1. zinc-blende GaAs (F-43m), Be on Ga's site next to a vacancy of As, net spin 1 μB at charge +1 and 0 μB at charge 0, in a metastable form at charge +1 and 0: HISS (remark: one charge is never the lowest (negative U); one vibration describes it poorly; from an extrapolated curve; such values missed their lab check) Huang–Rhys factor S for relaxation in charge state +1 from the geometry of charge state 0 84